DFT results

Within HSE06 on r2SCAN geometries, a metal with a share of the trapped electrons at an O vacancy holding one H (charge -1; with two electrons trapped on metals) in non-crystalline In–Ga–Zn oxide with [In]:[Ga]:[Zn] = 3:1:2 (remark: such values missed their lab check, which had only other elements; a learned potential made the glass; most sites may ionize in a larger cell; some sites include a lasting rearrangement of the glass; most sites are probably less stable than at charge +1) is found to have a ¹¹⁵In NMR quadrupolar coupling magnitude abs(C_Q), averaged over the 4 sites with 5 In–O bonds each of 240 MHz.